| Compound | Symmetry | Functional | Remark | ΔEf [eV atom⁻¹] | experimental value |
|---|---|---|---|---|---|
| BaLa2O4 | Cmcm, orthorhombic | LDA | doubtful: it includes the strain energy of another functional's geometry | -3.5 | - |
| AsIn | I4/m, tetragonal | MACE-MPA-0 (machine-learned potential) | - | 0.1 | AsIn (F-43m): formation enthalpy = -58.6 kJ/mol (298 K) |
| Ni2Sn | P4/nmm, tetragonal | PBEsol | - | -0.2 | - |
| SrCa3Rh6Zn2 | R3m | rev-vdW-DF2 | doubtful: it includes the strain energy of another functional's geometry | -0.4 | - |